First-principles data

Q: What does GGA-PBEsol give for LaIrP (lanthanum iridium phosphide) (space group #109)?
A: The volume is 20 Å³/atom.